Crystal, Symmetry, System, Method, Remark, Result
zinc-blende GaP, F-43m, "Ga on P's site, net spin 1 μB at charge -1 and 0 μB at charge -2", HSE06, -, (-1/-2) double acceptor level above the valence band 1.22 eV; (-1/-2) double acceptor level below the conduction band 1.04 eV
amorphous ternary oxide containing gallium and zinc in a mole ratio of 1 to 5, -, "Zn atom (neighbours O at 2.00, 2.08 and 2.19 Å; H at 1.69 Å; nearest metal Zn at 2.71 Å; 1.69 Å from the defect) at an O vacancy with one H 2.8 Å away (charge -1; as H on metal; the missing O was bonded to 1 Ga and 2 Zn; the metals nearest to the vacant site are Zn at 1.5 Å, Ga at 1.6 Å, Zn at 1.9 Å, Zn at 3.2 Å and Zn at 3.5 Å)", LAK on r²SCAN geometries, "such values missed their lab check; a learned potential made the glass; metals trap two of the electrons, and in HSE06 such forms are almost never as stable as charge +1", ⁶⁷Zn quadrupole coupling C_Q (eQV_zz/h) -18.3 MHz; quadrupole asymmetry parameter η 0.77
amorphous SiO₂ with a surface fluorine density of 4.1 nm⁻², -, "surface F atom (bonded to Si, and to Al of the adsorbate; 0.5 Å below the adsorbate-free surface's top heavy atom) beside intact adsorbed AlMe2Cl, θ = 0.69 nm⁻²", r²SCAN on r²SCAN+rVV10 geometries, "one small patch, and a learned potential made the glass; the surface is metastable, as it has a lower form; at best metastable, as a reacted form is lower", "Bader charge on F in the ground state -0.87 e; Bader charge on F in the core-hole state, including the charge of the hole -0.06 e"
reaction [CH3][N]1[SiH2]2[N]([CH3])[C]12[CH3]* → cyclo[C(CH3)N(CH3)SiH2N(CH3)]* on Ni/Si-terminated NiSi(010) (axes b < a < c), -, -, harmonic transition-state theory on optB88-vdW//rev-vdW-DF2, the same calculation in rev-vdW-DF2 missed its lab check on barriers; a bond is so stretched that an adsorbate may be little more than its pieces; further bonds break past the saddle, log10 of the forward rate constant in s⁻¹ at 200 °C 9.0; log10 of the forward rate constant in s⁻¹ at 300 °C 9.8; log10 of the forward rate constant in s⁻¹ at 400 °C 10.3
bare rutile GeO2(110), -, "etch step Cl2(g) → Cl (on 1 Ge) + Cl (on 1 O) (Cl2 breaking its Cl-Cl bond), 1.07 nm² cell", rev-vdW-DF2//r²SCAN+rVV10, not checked against measurements; sensitive to the slab's thickness, activation energy E_a with respect to the adsorbed reactant state 0.69 eV; E_TS (relative to separated reactants) 0.15 eV; backward barrier 0.68 eV; overall barrier height (largest energy of any state relative to any preceding state) 0.69 eV
regular O atom (as a self-trapping site) near the interface of SiO2 on Si3N4, -, "interface 1, depth 2.5 Å into a-SiO₂, 2 silicon neighbors", HISS, one site in one model; shallow levels aren't counted, stable charge state across the a-Si₃N₄ band gap 0.00 e
the reaction CO2* → CO* + O* on Ir(211) precovered with 9.1 CO per nm², -, 1.09 nm² cell, r²SCAN+rVV10//rev-vdW-DF2, the same calculation in rev-vdW-DF2 missed its lab check on clean surfaces' barriers; it binds differently on the clean surface, "transition-state energy relative to that on the clean surface, both referenced to the gas phase 1.04 eV"
"Nd-doped m-ZrO₂ (P21/c), 6.25 cat% Nd, with 1.56% compensating O vacancies", -, "lattice-matched to the polar phase's (111) plane under +2% biaxial strain, own minimum-energy orientation, cation disorder from a single Zr₃₀Nd₂O₆₃ SQS", LDA, not checked against measurements, "energy difference from the polar Pca2_1 film, E − E_film(Pca2_1) -3.8 meV per formula unit"
amorphous In-Ga-Zn-O (In:Ga:Zn = 1:4:1), -, "O atom (bonded to 2 Ga and 1 Zn; 2.69 Å from the defect) at an O vacancy (charge +2; the missing O was bonded to 1 In, 1 Ga and 1 Zn; nearest metals Ga at 2.4 Å, Zn at 2.6 Å, In at 2.6 Å, Ga at 2.8 Å and Ga at 2.9 Å)", HSE06 on r²SCAN geometries, such values missed their lab check; a learned potential made the glass, oxygen-17 quadrupolar coupling C_Q 5.52 MHz
pristine (111) facet of Ag, -, "ordered monolayer of the phosphonic acid C6H2F5O3P (R-PO(OH)2 → RPO3H* + ½ H2, R = pentafluorophenyl), 2-molecule cell, 3.97 molecules/nm²", rev-vdW-DF2, this kind of calculation missed its lab check; such changes were mostly too negative, work function change upon coating 0.84 eV
the reaction AlH2(iPr-amd)* → AlH2* + iPr-amd* on Al/Cu-terminated θ-CuAl2(101), -, "iPr-amd: N,N'-diisopropylacetamidinate", RPBE//rev-vdW-DF2, this method puts whole depositions too far uphill, ΔE_rxn (species adsorbed separately) 0.25 eV
amorphous In-Ga-Zn-O (In:Ga:Zn = 5:1:6), -, "In atom (bonded to 4 O; to 5 O without the defect; 2.40 Å from the defect) at an O vacancy (charge +2; the missing O was bonded to 2 In and 1 Ga; nearest metals Ga at 1.8 Å, In at 2.4 Å, In at 2.6 Å, Zn at 3.2 Å and In at 3.5 Å)", LAK on r²SCAN geometries, "such values missed their lab check, which had only other elements; a learned potential made the glass", quadrupole coupling constant C_Q of ¹¹⁵In -216 MHz